Computed values

LAK on r2SCAN geometries gives a Zn atom (bonded to 5 O; 2.91 Å from the defect) at interstitial H (charge +1; as a hydroxyl; nearest metals In at 2.5 Å, Ga at 2.6 Å, Zn at 2.6 Å, In at 2.6 Å and In at 2.7 Å) in a-InGaZnO (In:Ga:Zn = 3:1:1) (remark: such values missed their lab check; a learned potential made the glass; the sign means little, as η is near 1) a ⁶⁷Zn NMR quadrupolar coupling parameter C_Q of -10.4 MHz.
HISS + transition-state theory with r2SCAN prefactors gives hydrogen interstitial defect in amorphous In-W-Zn oxide of metal composition In:W:Zn = 3:1:2 (155-atom sample no. 6) (remark: a learned potential made the glass; the activation energy is too high, to judge by measurements on In-Ga-Zn oxides) a log10 of the defect diffusion coefficient in cm²/s at 100 °C, with the Fermi level at the CBM and trapping at charge -1 of -33.4, a log10 of the defect diffusion coefficient in cm²/s at 200 °C, with the Fermi level at the CBM and trapping at charge -1 of -26.4, a log10 of the defect diffusion coefficient in cm²/s at 300 °C, with the Fermi level at the CBM and trapping at charge -1 of -21.9 and a log10 of the defect diffusion coefficient in cm²/s at 400 °C, with the Fermi level at the CBM and trapping at charge -1 of -18.7.
HSE06 on r2SCAN+rVV10 geometries predicts that GaN in the flat-layer P6_3/mmc-type hexagonal structure (planarity imposed), with Be on 8.33% and Si on 8.33% of cation sites (stress-free, one quasi-random Ga40Be4Si4N48 cell) (remark: not checked against measurements) has an energy above the wurtzite phase of 457.2 meV per formula unit.
harmonic transition-state theory on RPBE//rev-vdW-DF2 gives the reaction Al(CH3CH(CH2)CH3)2(dmap)* → Al(CH3CH(CH2)CH3)2* + dmap* on Al-terminated Ni2Al3(10-11) (dmap: 1-dimethylamino-2-propoxide) a lg(k_fwd/s⁻¹) at 200 °C of 7.4, a lg(k_fwd/s⁻¹) at 300 °C of 8.5, a lg(k_fwd/s⁻¹) at 400 °C of 9.3, a log10 of the backward rate constant in site⁻¹ s⁻¹ at 300 °C and unit coverages of 3.9 and a log10 of the reaction probability per incident gas molecule at 300 °C of -10.6.
harmonic transition-state theory on RPBE//rev-vdW-DF2 predicts that *RhCl(PF3) → *Rh(PF3) + *Cl over Rh(100) has a lg(k_fwd/s⁻¹) at 200 °C of 11.0, a lg(k_fwd/s⁻¹) at 300 °C of 11.2 and a lg(k_fwd/s⁻¹) at 400 °C of 11.4.
DFT-HSE06 predicts that a complex of a N-site vacancy and a substitutional Hf impurity at the Si site (V_N–Hf_Si) in beta-Si3N4 (on the N site with 3 Si neighbours at a mean 1.73 Å, net spin 1 μB at charge +2 and 0 μB at charge +1) (remark: one charge is never the lowest (negative U); from an extrapolated curve; such values missed their lab check) has a reorganization energy in charge state +2, from the optimized geometry of charge state +1 of 1.17 eV.
HSE06 on r2SCAN geometries gives an O atom (bonded to 3 In and 1 Zn; 3.24 Å from the defect) at an O vacancy (charge +2; the missing O was bonded to 2 In, 1 Ga and 1 Zn; nearest metals In at 2.4 Å, In at 2.5 Å, Ga at 2.6 Å, Zn at 2.9 Å and Zn at 3.0 Å) in a-InGaZnO (In:Ga:Zn = 3:2:1) (remark: such values missed their lab check; a learned potential made the glass) a nuclear quadrupole coupling constant C_Q of ¹⁷O of -3.79 MHz.
rev-vdW-DF2 predicts that CH3CH(CH3)OH* → CH3CH(CH3)O* + H* on EtCp-precovered Mo(110) (2.3 EtCp/nm²) (1.75 nm² cell) (remark: this method missed its lab check on clean surfaces' barriers; any barrier to entering the layer is left out) has a TS energy vs. gas-phase reactant of -0.35 eV.
ωB97M-V/SMD//B3LYP-D4 predicts that intermediate 3 for Si-O bond breaking by aqueous F⁻ in the SiO2 model cluster SiF3-OSiH3 (6 further explicit waters, etchant at 1 mol/L, associative path; at this point: adduct) has a Wiberg bond index (WBI) for the Si-O bond to the departing group of 0.54, a net atomic charge of the silicon centre from intrinsic atomic orbitals of 1.95 e and an IAO partial charge of the leaving oxygen atom of -1.02 e.
DFT-r2SCAN gives Si migration by the vacancy mechanism in Mo2C [Pbcn] (on Mo's site, paired with a vacancy of Mo, axes a < c < b) a Bader charge on Si in the most stable configuration of 0.79 e, a magnetic moment of the silicon atom in the minimum-energy configuration of 0 Bohr magnetons, a relaxation volume Ω_rel of the lowest-energy state of -4.0 Å³, a d_min(Si-C) in the lowest-energy configuration of 1.92 Å and a d_min(Si-Mo) in the lowest-energy configuration of 2.43 Å.
harmonic transition-state theory on RPBE//rev-vdW-DF2 gives the reaction Ir(hfac)(CO)2* → Ir(hfac)(CO)* + CO* on Ir(111) precovered with 4.3 C2H5 per nm² (1.61 nm² cell, hfac: hexafluoroacetylacetonate) (remark: may be too fast, as any rise to the separated fragments isn't counted; the reactant is unbound in this method, so this means little) a lg(k_fwd/s⁻¹) at 200 °C of 9.9, a lg(k_fwd/s⁻¹) at 300 °C of 10.5 and a lg(k_fwd/s⁻¹) at 400 °C of 10.9.
DFT-HSE06 gives Co on Al's site in α-Al2O3 [R-3c] (charge +1, spin 1/2, about C3 symmetry, nucleus: O with 1 Co at 1.86 Å and 3 Al at 1.88 to 2.04 Å, 1.86 Å from the atom with the most spin, mean of 3 alike) a ¹⁷O isotropic hyperfine coupling constant of -3.76 MHz, an anisotropic ¹⁷O hyperfine coupling constant b (A∥ = a + 2b) of -9.38 MHz, an e²qQ/h for ¹⁷O of -6.11 MHz, a quadrupole asymmetry parameter of 0.44, a local spin population from Voronoi analysis of -0.002 electrons and a p-projected spin magnetization within the atom's PAW sphere of -0.004 electrons.
PW6B95-D3(BJ)//ωB97X-D3(BJ) predicts that the pre-reactive complex for the oxidative addition reaction Pt(CH3)2(CO) + HBr → PtH(CH3)2Br(CO) in the gas phase (singlet) (remark: not checked against measurements) has a ΔH(298 K) relative to separated reactants of -42.9 kJ/mol.
harmonic transition-state theory on rev-vdW-DF2 gives the reaction SiH3N(CH3)2* → N(CH3)2* + SiH3* on Si-terminated CoSi2(111) precovered with 3.6 CO per nm² (1.12 nm² cell) (remark: this method missed its lab check on clean surfaces' barriers; a lower path may have been missed; any barrier to entering the layer is left out; may be too fast, as any rise to the separated fragments isn't counted) a log10 of the reactive sticking coefficient at 300 °C, neglecting site blocking by the layer of -4.0.
LAK on r2SCAN geometries gives an O atom (bonded to 2 Ga and 1 Zn; 2.81 Å from the defect) at interstitial H (charge +1; as a hydroxyl; nearest metals Ga at 2.3 Å, In at 2.6 Å, Ga at 2.8 Å, Ga at 2.8 Å and Ga at 2.9 Å) in a-InGaZnO (In:Ga:Zn = 1:2:1) (remark: such values missed their lab check; a learned potential made the glass) a nuclear quadrupole coupling constant C_Q of ¹⁷O of 4.48 MHz.
PBEsol (partly with r2SCAN force constants) + T-matrix and Boltzmann transport gives an interstitial Mg atom (Mg_i) in alpha-Ga2O3 (charge +2, no free-carrier scattering, 1e20 defects/cm³) (remark: the same calculation in r2SCAN missed its lab check on dopants that give free carriers; the defect's scattering is probably a little low) a mean inverse phonon lifetime at 1.5 THz from defect-induced force-constant changes alone of 4.9 ns⁻¹, a mean inverse phonon lifetime at 2 THz from defect-induced force-constant changes alone of 17 ns⁻¹, a mean inverse phonon lifetime at 3 THz from defect-induced force-constant changes alone of 150 ns⁻¹, a mean inverse phonon lifetime at 4 THz from defect-induced force-constant changes alone of 130 ns⁻¹, a mean inverse phonon lifetime at 6 THz from defect-induced force-constant changes alone of 130 ns⁻¹ and a mean inverse phonon lifetime at 8 THz from defect-induced force-constant changes alone of 190 ns⁻¹.